Calculations on O vacancy with 2 added H atoms near the amorphous Al2O3/amorphous InGaZnO4 interface (0.7 Å from interface 2 on the amorphous InGaZnO4 side) with TASK (remark: one site in one model; the glass itself may hold the carrier; the same calculation in HSE06 missed its lab check) yield a Fermi level above the amorphous InGaZnO4 VBM at which charge states +2 and 0 have equal formation energy of 2.47 eV.
With r²SCAN on r²SCAN+rVV10 geometries, we obtain for a surface Ru atom (bonded to H and 9 Ru; level with the adsorbate-free surface's top heavy atom; one of 4 alike) beside reacted Si2H6 (split into H2Si2 (on Ru) and 4 × H (on Ru)) on clean Ru(0001) surface (coverage = 0.99/nm2) (remark: other products may be lower) a ground-state Bader charge of Ru of 0.01 e, an atoms-in-molecules (AIM) charge on Ru with the core vacancy present and its charge counted of -0.27 e and a difference between the highest and lowest initial-state Ru 3d5/2 shifts of like atoms of 0.05 eV.